IrRu2 in No. 71 / optB88-vdW / density of states within about 0.2 eV of the Fermi level 1.013 states/eV per atom / mean Fermi velocity 5.781 10⁵ m/s